Simulation summary

We ran transition-state theory on optB88-vdW//r2SCAN+rVV10 (no better than guessing on published processes) on the initial uptake of WCl5 with no inhibitor on bare W(110) versus methylated amorphous SiO2 (a model of SiOCH), with 2.8 Si-CH3 and 1.4 OH per nm² (precursor at 10 Pa) (remark: r2SCAN+rVV10 missed its lab check on sticking probabilities; first steps on ideal surfaces, not a film's selectivity; one patch of a glass that a learned potential made; the slab may have a lower form; this approach missed its lab check on selectivity; uptake on W(110) may be too high) and found that its log10 uptake rate on W(110) minus log10 uptake rate on SiOCH at 250 °C is 1.5, its log10 uptake rate on W(110) minus log10 uptake rate on SiOCH at 400 °C is 2.3 and its log10 uptake rate on W(110) minus log10 uptake rate on SiOCH at 550 °C is 2.7.